Simulation summary

tetragonal P42/nmc HfO2 with Al and Ta substituting 6.25% and 6.25% of the cations, respectively, σ = 0, single SQS configuration, Hf28Al2Ta2O64 by HSE06 (remark: not checked against measurements; the tetragonal cell is distorted, and is tetragonal only on average) → min(apc, bpc, cpc) 5.045 Å, intermediate pseudo-cubic cell parameter 5.087 Å, longest pseudocubic axis 5.241 Å
HfSiO4 (I41/amd), vacancy of Hf, net spin 0 μB at charge 0 and 1 μB at charge -1 by DD-r2SCAN (remark: one charge is never the lowest (negative U)) → trap level Et − Ev (0/1-) 2.39 eV, trap depth Ec − Et (0/1-) 6.20 eV